otherwise H-passivated Si(001)-2×1 surface with rebonded SB steps, reaction PH2C(CH3)3(g) → PHC(CH3)3* + H* (dissociative adsorption) at two neighbouring rebonded atoms at a step's foot (bare Si and bare Si), 4.73 nm² simulation cell
functional: r²SCAN+rVV10
d(P-Si) of the new bond, product: 2.26 Å
d(H-Si) of the new bond, product: 1.49 Å